First-principles data

ωB97X-D3(BJ) gives the gas-phase ligand metathesis of allyldicarbonyl(cyclopentadienyl)molybdenum with GeH4 giving dicarbonyl(cyclopentadienyl)hydridomolybdenum and GeH3CH2CHCH2 a r_Mo–H (new bond in product 1) of 1.67 angstrom, a Mayer bond order between the newly bonded Mo and H atoms in the first product of 0.80, a Hirshfeld charge q(Mo) in the first product of 0.36 e, a length of the new germanium–carbon bond in the second reaction product of 1.96 angstrom, a Mayer bond order between the newly bonded Ge and C atoms in the second product of 0.98 and a Hirshfeld charge at the Ge center of the second product of 0.28 e.